Simulation summary

| formula | symmetry | method | result |
|---|---|---|---|
| Sr2CuO2ICl | I4mm, no. 107 | r2SCAN+rVV10 | DOS effective mass m_d* of the conduction band 2.3 m0; N_C (300 K) 8.8e+19 cm^-3; energy offset of the next same-spin conduction band 3.71 eV; effective mass of holes 0.60 m0; m_h* (DOS) 2.3 m0; effective valence band density of states (300 K) 8.7e+19 cm^-3 |
| Sr3B2S6 | C2/c | r²SCAN | second-order elastic constant C44 19.6 GPa; second-order elastic constant C55 30.7 GPa; second-order elastic constant C66 22.1 GPa; second-order elastic constant C15 3.0 GPa; second-order elastic constant C25 -6.2 GPa; second-order elastic constant C35 -0.2 GPa |
| Y2IrPdGa4 | Amm2, no. 38 | r²SCAN | theoretical band gap 0.00 eV |
| Sr2Ag2Zn | C2/m, no. 12 | r²SCAN | theoretical band gap 0.00 eV |
| Sc3Mn2Ge3 | P6_3/mcm, no. 193 | r²SCAN | magnetization M 0.00 μ_B/atom |
| Au6Sn2Ge | C2/m, no. 12 | r²SCAN | CIE L* 87; a* value 1; b* value 3; C* value in CIELAB color space 3 |
| Ca5Pb3 | P63/mcm | r²SCAN | atomic volume 33.1 Å^3/atom |
| Y4SnS2 | Cmcm, no. 63 | r2SCAN+rVV10 | G-modulus 40.8 GPa; elastic modulus 105 GPa; lateral contraction ratio ν 0.28; density 5.15 g/cm^3; bulk modulus of elasticity 80.2 GPa; A_U 0.69 |
| Nb2AuB2 | Cmmm, no. 65 | r²SCAN | R(450 nm) 45 %; R(550 nm) 48 %; R(633 nm) 51 %; R(650 nm) 51 % |
| Cs2CeZnO4 | I-4 | r²SCAN | 3d orbital population per Zn atom (occupied states) 9.9; occupied Zn 3d band centre relative to the VBM -4.35 eV; 2p orbital population per O atom (occupied states) 5.0; occupied O 2p band centre relative to the VBM -1.58 eV |
| LaSc2Ru | P4/mmm | r²SCAN | mean atoms-in-molecules (AIM) basin volume for La 36.5 Å³; mean atoms-in-molecules (AIM) basin volume for Sc 14.1 Å³; mean atoms-in-molecules (AIM) basin volume for Ru 30.1 Å³ |
| MoSBr | F-43m, no. 216 | r²SCAN | DOS effective mass m_d* of the conduction band 1.6 m0; N_C (300 K) 4.9e+19 cm^-3; energy difference between the first and second conduction bands 0.76 eV; effective mass of holes 14 m0; m_h* (DOS) 29 m0; effective valence band density of states (300 K) 3.9e+21 cm^-3 |
| RhHf3S6 | R-3, no. 148 | r²SCAN | d(log moment)/d(log volume) 3.85; bulk modulus of elasticity 70.7 GPa |
| Cr2MnGaN | Pmm2, no. 25 | r²SCAN | bulk modulus K 111 GPa |
| Sr6Bi2PS | P2_1/c, no. 14 | r2SCAN+rVV10 | heat of formation -1.34 eV/atom |
| La11Cu4Al9 | Cmmm, no. 65 | r²SCAN | distance between the nearest copper and aluminum atoms 2.84 angstrom; distance between the nearest lanthanum and copper atoms 2.97 angstrom; distance between the nearest lanthanum and aluminum atoms 3.27 angstrom |
| GeF4 (tetrafluorogermane) | I4/mmm, no. 139 | r2SCAN+rVV10 shifted to the HSE06 gap | photon energy hν at the 1 per micron onset of direct absorption 6.70 eV; theoretical absorption threshold measured from the band-gap energy 0.26 eV; photon energy hν at the 10 per micron onset of direct absorption 7.82 eV; 589 nm absorption coefficient due to k-conserving transitions 0.00 per μm; ideal solar cell efficiency η (thickness L = 0.5 μm, direct absorption) 0.0 % |
| Tl3Tb2HoTe6 | C2/m, no. 12 | r2SCAN+rVV10 | heat of formation -1.24 eV/atom |
| RbZnCrCl6 | P312, no. 149 | HSE | largest magnitude of the magnetisation integrated over one Cr-centred atomic sphere 2.77 μ_B |
| Rb3CoAg2H9 | R-3m, no. 166 | r²SCAN | zz component of the Co electric-field-gradient tensor in its principal axis system 2.51 ×10²¹ V/m²; η_Q(Co) 0.00; absolute value of eQV_zz/h at the cobalt nucleus 25.5 MHz; highest zero-field quadrupole resonance frequency of the Co nuclei 5.47 MHz; zz component of the Ag electric-field-gradient tensor in its principal axis system -8.84 ×10²¹ V/m²; η_Q(Ag) 0.00 |
| Hf2Ti3Fe2 | C2/m | r²SCAN | maximum sphere-projected spin moment 1.16 μ_B |
| RbPdCr2O8 | P-3, no. 147 | r²SCAN | theoretical smallest direct gap 0.66 eV |
| LaAgO2 | P6_3/mmc, no. 194 | r²SCAN | ab-plane effective electron mass 0.99 m0; effective mass of electrons along the crystallographic c axis 0.63 m0 |
| NaYMnWO6 | P2_1, no. 4 | r2SCAN+U | distance between the nearest tungsten and oxygen atoms 1.83 angstrom; distance between the nearest manganese and oxygen atoms 2.11 angstrom; distance between the nearest yttrium and oxygen atoms 2.25 angstrom; distance between the nearest sodium and oxygen atoms 2.30 angstrom |